DFT results

LaAl2Ge2 (space group P-3m1) by RPA on RPBE's orbitals, for r²SCAN+rVV10's lowest face => surface formation energy calculated within the random-phase approximation (RPA) 0.87 J/m2
AlScMgO4 (space group No. 160) by RPA on RPBE's orbitals, for r²SCAN+rVV10's lowest face => surface formation energy calculated within the random-phase approximation (RPA) 1.35 J/m2
ordered Mg0.5Hg0.5O (space group No. 166) by RPA on RPBE's orbitals, for r²SCAN+rVV10's lowest face => surface formation energy calculated within the random-phase approximation (RPA) 0.54 J/m2
DySiO (space group No. 166) by RPA on RPBE's orbitals, for r²SCAN's lowest face => surface formation energy calculated within the random-phase approximation (RPA) 1.11 J/m2
ZnHf2 (space group No. 139) by RPA on RPBE's orbitals, for r²SCAN's lowest face => surface formation energy calculated within the random-phase approximation (RPA) 1.82 J/m2
CeSrN2 (space group No. 166) by RPA on RPBE's orbitals, for r²SCAN+rVV10's lowest face => surface formation energy calculated within the random-phase approximation (RPA) 0.82 J/m2
Hf3MgN4 (space group No. 139) by RPA on RPBE's orbitals, for r²SCAN+rVV10's lowest face => surface formation energy calculated within the random-phase approximation (RPA) 1.76 J/m2
Cu2Hf (space group No. 139) by RPA on RPBE's orbitals, for r²SCAN's lowest face => surface formation energy calculated within the random-phase approximation (RPA) 1.79 J/m2
ZrSrP2 (space group No. 166) by RPA on RPBE's orbitals, for r²SCAN's lowest face => surface formation energy calculated within the random-phase approximation (RPA) 0.75 J/m2
SnAl3Ca2 (space group No. 166) by RPA on RPBE's orbitals, for r²SCAN's lowest face => surface formation energy calculated within the random-phase approximation (RPA) 0.84 J/m2
NbIr (space group P4/mmm) by RPA on RPBE's orbitals, for r²SCAN+rVV10's lowest face => surface formation energy calculated within the random-phase approximation (RPA) 2.64 J/m2
AlRe2 (space group No. 139) by RPA on RPBE's orbitals, for r²SCAN's lowest face => surface formation energy calculated within the random-phase approximation (RPA) 3.09 J/m2
AlCo2Si2 (space group No. 164) by RPA on RPBE's orbitals, for r²SCAN's lowest face => surface formation energy calculated within the random-phase approximation (RPA) 1.84 J/m2
B2 RuHf by RPA on RPBE's orbitals, for r²SCAN's lowest face => surface formation energy calculated within the random-phase approximation (RPA) 2.80 J/m2
hR24-WB3 (space group R-3m) by RPA on RPBE's orbitals, for r²SCAN+rVV10's lowest face => surface formation energy calculated within the random-phase approximation (RPA) 3.14 J/m2
Al4RhTb2Si2 (space group No. 139) by RPA on RPBE's orbitals, for r²SCAN's lowest face => surface formation energy calculated within the random-phase approximation (RPA) 1.28 J/m2
alpha-sodium aluminate (space group No. 166) by RPA on RPBE's orbitals, for r²SCAN's lowest face => surface formation energy calculated within the random-phase approximation (RPA) 0.85 J/m2
OsMg2Y3 (space group No. 65) by RPA on RPBE's orbitals, for r²SCAN's lowest face => surface formation energy calculated within the random-phase approximation (RPA) 0.95 J/m2
Zn3W (space group No. 221) by RPA on RPBE's orbitals, for r²SCAN's lowest face => surface formation energy calculated within the random-phase approximation (RPA) 2.15 J/m2
cubic strontium titanate by RPA on RPBE's orbitals, for r²SCAN+rVV10's lowest face => surface formation energy calculated within the random-phase approximation (RPA) 1.26 J/m2
CaCdO2 (space group R-3m) by RPA on RPBE's orbitals, for r²SCAN+rVV10's lowest face => surface formation energy calculated within the random-phase approximation (RPA) 0.80 J/m2
PbSc3N (space group No. 221) by RPA on RPBE's orbitals, for r²SCAN+rVV10's lowest face => surface formation energy calculated within the random-phase approximation (RPA) 1.23 J/m2
HfBa2O4 (space group No. 139) by RPA on RPBE's orbitals, for r²SCAN+rVV10's lowest face => surface formation energy calculated within the random-phase approximation (RPA) 0.65 J/m2
PdIn (space group Pm-3m) by RPA on RPBE's orbitals, for r²SCAN's lowest face => surface formation energy calculated within the random-phase approximation (RPA) 1.19 J/m2
CrB-type YGe by RPA on RPBE's orbitals, for r²SCAN's lowest face => surface formation energy calculated within the random-phase approximation (RPA) 1.19 J/m2
Heusler SnNi2Li by RPA on RPBE's orbitals, for r²SCAN's lowest face => surface formation energy calculated within the random-phase approximation (RPA) 1.28 J/m2
Al2Th (space group No. 191) by RPA on RPBE's orbitals, for r²SCAN's lowest face => surface formation energy calculated within the random-phase approximation (RPA) 1.56 J/m2
zinc-blende MgSe (space group F-43m) by RPA on RPBE's orbitals, for r²SCAN+rVV10's lowest face => surface formation energy calculated within the random-phase approximation (RPA) 0.60 J/m2
Ti2CH (space group No. 166) by RPA on RPBE's orbitals, for r²SCAN's lowest face => surface formation energy calculated within the random-phase approximation (RPA) 1.49 J/m2
HfGeAs (space group No. 129) by RPA on RPBE's orbitals, for r²SCAN's lowest face => surface formation energy calculated within the random-phase approximation (RPA) 1.12 J/m2
ZnMg2O3 (space group No. 164) by RPA on RPBE's orbitals, for r²SCAN+rVV10's lowest face => surface formation energy calculated within the random-phase approximation (RPA) 0.95 J/m2
Zr3MgN4 (space group No. 139) by RPA on RPBE's orbitals, for r²SCAN+rVV10's lowest face => surface formation energy calculated within the random-phase approximation (RPA) 1.69 J/m2